Computed values

- Br2 S2 in #41: hybrid DFT (HSE06) calculated minimum direct band gap 3.08 eV
- Bi1 O6 Tb3 in #146: hybrid DFT (HSE06) (remark: 4f levels left out) calculated minimum direct band gap 4.39 eV
- Cl4 H2 O2 in #14: r2SCAN+D4 calculated minimum direct band gap 2.67 eV
- Cs2 Fe2 O3 Se1 in #167: DFT (r2SCAN) calculated minimum direct band gap 2.41 eV
- ordered Ge₀.₇₅Si₀.₂₅O₂ in #65: hybrid DFT (HSE06) calculated minimum direct band gap 4.44 eV
- Gd1 Rb1 Se2 in #166: DFT (PBE) calculated minimum direct band gap 1.53 eV
- O4 Pb1 Sc2 in #63: hybrid DFT (HSE06) calculated minimum direct band gap 3.67 eV
- Cl7 Cs1 Nb2 in #43: hybrid DFT (HSE06) calculated minimum direct band gap 1.75 eV, volumetric mass density 3.25 g cm⁻³